DFT results

When PbMgSn2Br8 [P2/m] is calculated with r2SCAN+rVV10 shifted to the HSE06 gap, the refractive index at 589 nm (at 5° from a) is 2.35, the refractive index at 589 nm (nearly perpendicular to the ab plane) is 2.35 and the refractive index at 589 nm (along b) is 2.37.